Simulation summary

r2SCAN+rVV10 gives the tetragonal BaTiO₃(210)/LiO(101̄0) interface a work of separation of 1.12 J/m² and a shortest distance across of 1.79 Å. r2SCAN predicts that the (001) surface of Y2Si [I4/mmm] has a work function of 2.6 eV. r2SCAN+rVV10 predicts that the PbI₂(0001) [4H polytype]/MoSe₂(0001) interface has a work of separation of 0.230 J/m², a shortest distance across of 3.75 Å and an interface dipole of -0.0562 eV. HSE06 + spin-orbit coupling predicts that the InAsSb (Sb content 87.5%)/InSb heterojunction (substrate: InSb(110)) (remark: a layer has next to no gap) has an electron barrier from the first layer into the second of 0.228 eV, a hole barrier from the first layer into the second of -0.0234 eV, a calculated first layer's gap of -0.127 eV and a calculated second layer's gap of 0.0771 eV.